First-principles data

With rev-vdW-DF2, we obtain for BOC(CH3)(CHC(CH3)(O)) adsorbed on Ni(111) (remark: some starts fell apart, so it may be short-lived) a shortest bond from adsorbate B to surface Ni of 1.93 Å, a shortest bond from adsorbate C to surface Ni of 2.00 Å, a shortest bond from adsorbate O to surface Ni of 1.97 Å, a B-O bond length within the adsorbate of 1.36 Å, a longest O-C bond length within the adsorbate of 1.44 Å and a longest C-C bond length within the adsorbate of 1.51 Å.